Task: estimate the RPBE//r2SCAN+rVV10 result for a neutral Te atom on Si's site in clean Si(001)-2×1 whose outermost atomic layer is As (2.36 nm² cell) (remark: r2SCAN+rVV10 missed its lab check; includes a rearrangement of the surface).
Answer: E(layer 3, under a dimer row) − E(layer 9) -0.08 eV and segregation energy from the ninth to the fourth atomic layer (between the dimer rows), negative if favourable -0.22 eV

Task: estimate the HSE result for a Co-on-Zr substitution (CoZr) in baddeleyite (O2Zr) (charge 0, spin 5/2, about C1 symmetry, nucleus: O with 2 Zr at 2.02 to 2.03 Å and 1 Co at 2.06 Å, 2.06 Å from the atom with the most spin).
Answer: principal component of A(¹⁷O) with the smallest absolute value -6.31 MHz, principal component of A(¹⁷O) with the second-largest magnitude -6.94 MHz, ¹⁷O A-tensor eigenvalue of largest magnitude -19.1 MHz and core spin-polarisation contribution to A_iso(¹⁷O) 3.49 MHz

Task: estimate the rev-vdW-DF2 result for the reaction Si2H6* → SiH3SiH2* + H* on Ni/Si-terminated NiSi(111) precovered with 1.3 iPr-amd per nm² (1.54 nm² cell, iPr-amd: N,N'-diisopropylacetamidinate) (remark: this method missed its lab check on clean surfaces' barriers; an adsorbed state may be short-lived; the layer rearranges into a higher form than its reference, and a lower one may exist; the barrier may be far too high, as the top wasn't joined to the reactant; no saddle, as the path falls straight to the products).
Answer: forward barrier on the proposed reaction coordinate, measured from the adsorbed reactant 0.28 eV

Task: estimate the rev-vdW-DF2//r2SCAN+rVV10 result for the etch step (*O)2SiF2 + ClF3(g) → (*O)SiF3 + *OClF2 (ClF3 breaking the Si-O back bond; once the site has reacted with 1 HF) on α-cristobalite SiO2(101) with a surface F concentration of 4.9 × 10¹⁴ atoms/cm² (1.63 nm² cell) (remark: not checked against measurements).
Answer: energy of reaction from isolated reactants to product at the most favorable site sampled -0.62 eV

Task: estimate the r²SCAN result for RuAl (CsCl prototype), Σ5 (210)[001] symmetric tilt GB, W on Ru site (one solute atom per 1.19 nm²) (remark: not checked against measurements; the host has moments that may be an artifact).
Answer: Rice-Wang change in cleavage work per impurity atom (negative when embrittling), impurity at its minimum-energy site on either cleaved surface -0.42 eV, change in work of separation per unit area (solute at its most stable site on either fracture surface) -0.06 J/m² and surface segregation energy from a substitutional site in bulk RuAl, solute at its most stable site on either fracture surface (negative if bound) -2.26 eV

Q: What does binary-encounter-Bethe (BEB) theory on G0W0 levels//ωB97X-D3(BJ) give for gaseous CoO(OH)2 (name: dihydroxooxocobalt) (remark: not checked against measurements)?
A: The total ionization cross section at an incident electron energy of 12 eV is 0.0558 Å², the total ionization cross section at an incident electron energy of 15 eV is 0.776 Å², the total ionization cross section at an incident electron energy of 20 eV is 2.38 Å², the total ionization cross section at an incident electron energy of 30 eV is 4.85 Å², the total ionization cross section at an incident electron energy of 50 eV is 7.47 Å² and the total ionization cross section at an incident electron energy of 70 eV is 8.49 Å².

Task: estimate the r2SCAN+rVV10 on rev-vdW-DF2 geometries result for an ordered monolayer of the alcohol C8H18O (R-OH → RO* + ½ H2, R = octyl) on bare Al(111) (remark: not checked against measurements; a thicker slab binds a little more weakly; a small difference, which magnifies errors).
Answer: incremental reaction energy per added molecule (3.63 → 4.15 nm⁻², negative if exothermic) -1.1 eV and incremental reaction energy per added molecule (4.15 → 4.84 nm⁻², negative if exothermic) -1.6 eV

Task: estimate the r2SCAN on HSE06 geometries result for Sc on Mg's site next to a vacancy of O in MgO [Fm-3m] (charge 0, spin 1/2, about C2v symmetry, nucleus: O with 6 Mg at 2.07 to 2.11 Å, 4.61 Å from the atom with the most spin, mean of 2 alike) (remark: in a test radical the isotropic part was over 25% off the all-electron value).
Answer: isotropic hyperfine parameter a for ¹⁷O 5.50 MHz and ¹⁷O anisotropic HFCC A_aniso (A∥ = A_iso + 2A_aniso) 0.34 MHz

Q: What does RPBE on r2SCAN geometries give for a Zr-on-Al substitution (ZrAl) in AlOs [Pm-3m] (rich limits set by the pure elements or spontaneous vacancies, ignoring other compounds) (remark: not checked against measurements)?
A: The dissolution energy of Zr from bulk Zr (Os-rich) is -0.85 eV and the dissolution energy of Zr from bulk Zr (Al-rich) is -0.12 eV.

Task: estimate the rev-vdW-DF2 result for CHOH on Ru(0001) with 2.0 preadsorbed CH2CHCHCH2 per nm² (1.02 nm² cell) (remark: an adsorbed state may be short-lived).
Answer: net charge of the adsorbed species by Bader analysis -0.47 e, change in work function due to adsorption -0.14 eV and upper end of the adsorbate's harmonic vibrational spectrum 3469 cm-1

Q: What does HISS give for a near-interface arsenic vacancy in the Al2O3/Ga-terminated GaAs(001) stack (4.7 Å into the GaAs from interface 1, the upper cation-terminated (001) face of GaAs against Al2O3, at a site bonded to 4 Ga, Fermi level at the VBM of GaAs, against grey As) (remark: one site in one model; not checked against measurements)?
A: The formation energy, charge state +2 is 3.26 eV, the formation energy, charge state +1 is 3.31 eV, the formation energy, charge state 0 is 4.28 eV and the formation energy, charge state -1 is 5.21 eV.

Task: estimate the r2SCAN+rVV10 result for the band of the scissor of CH2 bonded to C and N (mixed with the antisymmetric deformation of CH3 bonded to C; 2 modes per cell) at the reacting site before the step O-SiH2(NEt2)* + H2O → O-SiH2(OH)* + HNEt2 (earlier: SiH2(NEt2)2 binds at O-H and loses NEt2 as HNEt2) on InGaZnO4 (amorphous, surface OH: 6.9 nm⁻²) (1.2 nm² cell) (remark: such values missed their lab check in r2SCAN+rVV10; one small patch, and a learned potential made the glass).
Answer: harmonic wave number of the lowest-energy mode in the band 1471 cm-1 and upper end of the band's harmonic frequency range 1493 cm-1